DFT results

Within HSE06, an O vacancy in the near-interface region of a SiO2/Si3N4 heterostructure (site in the amorphous SiO2 film, 0.2 Å off interface 2, CN = 2 (Si)) (remark: one site in one model; the defect moves or rebonds away from this site; this method missed its lab check) is found to have a thermodynamic charge-state transition energy (+2/0) measured from the valence band top of amorphous Si3N4 of 0.23 eV, a trap level (+2/0) below E_C of a-Si3N4 of 4.21 eV, a thermodynamic charge-state transition energy (+2/0) measured from the valence band top of amorphous SiO2 of 2.56 eV and a trap level (+2/0) below E_C of a-SiO2 of 4.91 eV.